Crystal & Space group & System & Functional & Result \\
\hline
V2Ag4GaSi & R-3m & - & SevenNet-l3i5 (machine-learned potential) & softest optical mode frequency at q = 0 (negative if unstable) 31.36 cm^-1 \\
RbK3Se2 & P6/mmm & - & PET-OMAD-S (machine-learned potential) & softest optical mode frequency at q = 0 (negative if unstable) -35.14 cm^-1 \\
RbLaSn₂O₆ & I4̄2m & - & SevenNet-l3i5 (machine-learned potential) & softest optical mode frequency at q = 0 (negative if unstable) -106.0 cm^-1 \\
ordered Ba₀.₅Sr₀.₅F₂ & P4/nmm & - & PET-MAD-S 1.6 (machine-learned potential) & softest optical mode frequency at q = 0 (negative if unstable) 67.49 cm^-1 \\
GeBi₂Te₄ & - & 2D sheet & PBEsol & softest optical mode frequency at q = 0 (negative if unstable) 31.68 cm^-1 \\
chalcopyrite magnesium silicon nitride & - & at p = 2.5 GPa & PBE & softest optical mode frequency at q = 0 (negative if unstable) 294.8 cm^-1; ε∞ (isotropic average) 4.429 \\
BiSbTe2 & P3m1 & -3.6% biaxial strain in the (0001) plane, other dimensions held & PBE+D3(BJ) & softest optical mode frequency at q = 0 (negative if unstable) 26.21 cm^-1 \\
TiSiC2 & P3m1 & -1% biaxial strain in the (0001) plane & PBE & softest optical mode frequency at q = 0 (negative if unstable) 190.7 cm^-1 \\
Ca₂VN₃ & C2/c & +2.25% biaxial strain in (001), no Poisson relaxation & PBEsol & softest optical mode frequency at q = 0 (negative if unstable) 76.61 cm^-1; ε∞ (isotropic average) 6.979; n_avg (long-wavelength limit, mean over directions) 2.642 \\
ZrTiO4 & Cmmm & +1.6% biaxial strain in the (100) plane & PET-OMAD-S (machine-learned potential) & softest optical mode frequency at q = 0 (negative if unstable) -238.0 cm^-1 \\
Fe₂Co₂Ni & I4mm & - & EAM (force field) & softest optical mode frequency at q = 0 (negative if unstable) 165.0 cm^-1 \\
CuGaSiO4 & Cc & +3% biaxial strain in the (001) plane & PBE & softest optical mode frequency at q = 0 (negative if unstable) 86.34 cm^-1 \\